Simulation summary

Q: What does HSE06@PBE give for the (010) ordered Ga₀.₈Al₀.₂As surface (space group Cm, monoclinic) (6.1 Å film) (remark: doubtful: the k-points may have missed a band edge, or a crossing of bands)?
A: The computed lowest direct bandgap is 1.360 eV.
In experiments on Ga0.8Al0.2As (alloy, F-43m), the band gap is 1.7 eV (film, host layers of quantum well solar cell).

Q: What does optB88-vdW give for a neutral cadmium vacancy (VCd) in ordered Mg₀.₂₅Cd₀.₂₅Zn₀.₅S (space group Amm2, orthorhombic) (32-atom cell, from the pure elements) (remark: doubtful: it includes the strain energy of another functional's geometry)?
A: The formation enthalpy is 3.61 eV.

Task: estimate the r2SCANh result for BiSbTe₃ (space group P1, triclinic).
Answer: computed largest eigenvalue gap in the neighborhood of the Fermi level 0.610 eV and computed energy gap between occupied and unoccupied states 0.610 eV

Q: What does PBEsol give for hexagonal MnCoGe (space group P6₃/mmc, hexagonal)?
A: The magnetic moment is 1.02 μB per atom.
Measurements on MnCoGe (P63/mmc) find a saturation moment per atom of 0.9 μB (Ni2In type).